Calculated properties

Crystal, Symmetry, Case, Functional, Remark, Minimum distance between any two atoms [Å]
NiZnS4, P21/c, -, DFT-r2SCAN, -, 2.052
GeSi3C, Cm, -, DFT-PBEsol, -, 1.891
monoclinic Bi2Pd, -, -, DFT-PBEsol, -, 2.829
HInO2, Pmn2_1, "(100) slab, 4.9 Å film", DFT (LDA), doubtful, 1.089
Ga3P2As, Cm, -, DFT-PBEsol, -, 2.341
Si2GeN4, P2_1/m, -, DFT-PBEsol, -, 1.732
Si3C2Ge, C2, -, DFT-PBE, -, 1.937
In2AsSb, Cm, -, DFT-PBEsol, -, 2.787
magnesium titanate, C2/m, -, DFT-r2SCAN, -, 1.757
Zr4CN3, C2/m, -, DFT-PBEsol, -, 2.279
CoPtGeSi, P21, -, DFT-PBE, -, 2.367
RbLiF2, C2/c, -, DFT-PBEsol, -, 1.807
O'3-sodium nickel oxide, -, -, DFT-r2SCAN, -, 1.900
HfWO4, P2_1, -, DFT-PBEsol, -, 2.003
Co2GeSi, P2_1, -, DFT-PBE, -, 2.326
Ga3Sn, Cm, -, DFT-PBE, -, 2.555
NbW2CN2, C2, -, DFT-PBEsol, -, 2.181
HfWN2O2, Pc, -, DFT-PBEsol, -, 1.935
FeCo2Pt, C2/m, -, DFT (LDA), -, 2.437
thortveitite-type cadmium pyrovanadate, -, -, DFT-PBE, -, 1.710
beta-gallium oxide, C2/m, -, DFT (LDA), -, 1.825
HfSnS4, Pc, -, DFT-PBEsol, -, 2.508
RuCoSi4, C2/m, -, DFT-PBEsol, -, 2.255
Sn4Ge3, C2/m, -, DFT-PBEsol, -, 2.801
cubic CsO4Cl, F-43m, "(110) slab, 11.4 Å film", DFT-PBE, -, 1.459
MgSnO2, P2_1/m, -, DFT-PBEsol, -, 1.993
Ga3AlSb4, Cm, -, DFT-PBEsol, -, 2.643
InGa2Al3Sb6, C2, -, DFT-PBE, -, 2.690
BaPI, Cc, -, DFT-PBE, -, 2.631
Ti2GeSi3, C2, -, DFT-PBE, -, 2.558
Rh3Te4, C2/m, -, DFT-PBEsol, -, 2.622
InGaAlP3, Cm, -, DFT-PBEsol, -, 2.353